Simulation summary

According to DFT (LDA), the (11-20) surface of CdInSbS (R3m) (11.0 Å film) (remark: doubtful: it includes the strain energy of another functional's geometry) has a surface energy of 0.37 J m⁻².

At the TM level, Sb replacing S (Sb_S) (site 2 of 2) in Hf₂TaS₄Se₂ (#164) (site fraction 1/16) shows an electronic DOS in a window of about ±0.4 eV centered on the Fermi energy of 0.296 states/eV per atom.

According to DFT-r2SCAN, a neutral I vacancy (site 1 of 2) in a sheet of ZrI2 (36-atom cell, I-rich) (remark: doubtful: it includes the strain energy of another functional's geometry) has a formation energy E_f of 3.13 eV.

At the DFT (LDA) level, Zn replacing Ir (Zn_Ir) in D019 MoIr₃ (site fraction 1/18) (remark: doubtful: it includes the strain energy of another functional's geometry) shows a substitutional energy of 0.82 eV.

According to r2SCAN+SOC, the (010) facet of Au₂GaSn₂ (#36) (6.5 Å thin film) (remark: doubtful: it includes the strain energy of another functional's geometry) has a surface energy of 0.63 J m⁻².

According to DFT-HSE06, the (100) facet of FeCuO (#129) (11.3 Å thin film) (remark: not the ground state) has an electronic DOS in a window of about ±0.2 eV centered on the Fermi energy of 0.079 states/eV per atom, a spin polarization around the Fermi energy of -44.35 % and a highest spin magnetic moment among all atomic sites of 3.574 Bohr magnetons.

At the DFT-r2SCAN level, the (010) facet of InGa₃AlP₅ (#8) (7.8 Å thin film) shows a surface energy of 0.86 J m⁻².

At the r2SCAN+D3(BJ)+SOC level, Mg₆Ga₂N (#225) (remark: doubtful: it includes the strain energy of another functional's geometry) shows an E_form of -0.33 eV/atom.